* ordered IrI2.5Br0.5 [Cm, no. 8]: DD-r²SCANH+SOC calculated direct band gap 2.498 eV
* selenium trioxide [P-421c, no. 114]: GW (G0W0@r²SCAN) calculated direct band gap 5.517 eV
* K2Al2Se3S [Pm, no. 6], in the Rb2Al2Se3S lattice: hybrid DFT (HSE06) calculated direct band gap 3.788 eV, median ħω of optical transitions 7.322 eV
* CsLuCl2Br2 [R3m, no. 160], pressure: 2 GPa: HSE06@PBE calculated direct band gap 5.895 eV